HSE06 predicts that Sr3Sc2O6 in I4/mmm has a calculated minimum direct energy gap of 4.034 eV.
r²SCAN gives cubic Cu7Cd in Fm-3m, cubic (at 10 GPa) a lattice parameter a of 7.237 angstrom, a ρ_calc of 9.765 g/cm^3, an average distance from each atom to its closest neighbor of 2.559 angstrom, a shortest center-to-vertex distance in the Cu coordination polyhedron of 2.559 angstrom, a maximum distance from Cu to its first-shell neighbors of 2.559 angstrom and a (V − V0)/V0 of -5.832 %.
PBEsol gives trigonal Fe3Co4Pd3 in P3m1, trigonal a V/N of 12.2 Å3/atom.
HSE06 gives MnCuNi2Al4 in P4/mmm an average DOS within approximately ±0.2 eV of the Fermi level of 0.250 states/eV per atom, a spin polarization near EF of -6.45 % and a maximum atom-resolved spin moment of 3.422 Bohr magnetons.
HSE06 predicts that tetragonal MgPd6In in P4/mmm, tetragonal (remark: without LO-TO splitting) has a highest optical phonon frequency at Γ of 238 1/cm.
PBEsol predicts that tetragonal GdLa3O in P4/mmm, tetragonal has a c33 of 91.54 GPa, a c44 of 38.78 GPa, a maximum atom-resolved spin moment of 7.285 Bohr magnetons, a Poisson's ratio (Voigt–Reuss–Hill average) of 0.253, an isotropic aggregate VP of 3.640 km/s and a transverse elastic wave velocity in the polycrystal of 2.094 km/s.
r²SCAN predicts that orthorhombic Ni3Cu3Ga2 in Pmmm, orthorhombic (biaxially strained by +3% in the (010) plane) has a lattice parameter a of 3.723 angstrom, a b-axis length of 3.542 angstrom, a unit cell dimension c of 7.128 angstrom, a ρ_calc of 8.942 g/cm^3, an average distance from each atom to its closest neighbor of 2.499 angstrom and a shortest center-to-vertex distance in the Cu coordination polyhedron of 2.501 angstrom.
HSE12 gives orthorhombic Co4PtNi in Pmm2, orthorhombic (remark: doubtful: the cell isn't fully relaxed) a V/N of 12.8 Å3/atom.
MS-B86bl predicts that Rb2Au2HfTe4 in C2/m has an average DOS within approximately ±0.2 eV of the Fermi level of 0.108 states/eV per atom.
r²SCAN+D3(BJ) predicts that tetragonal Ag5Au2 in I4/mmm, tetragonal (remark: doubtful: the k-mesh, or the interpolation on it, may be too coarse) has an average DOS within approximately ±0.2 eV of the Fermi level of 0.221 states/eV per atom.
PBEsol predicts that tetragonal IrNi in I41/amd, tetragonal has a calculated band gap Eg of 0.00 eV.
MS-PBEl predicts that trigonal NbTiMoS6 in P3m1, trigonal (+2% (0001) biaxial strain, out-of-plane dimension fixed) (remark: doubtful: the average over energy may be far from the value at the Fermi level itself, and can even change the other way) has an average DOS within approximately ±0.2 eV of the Fermi level of 0.450 states/eV per atom.